With DFT-PBE, we obtain for the (010) surface of Li3Zn2SbO6 in C2/m (4.6 Å film) a VBM depth below vacuum of 5.45 eV.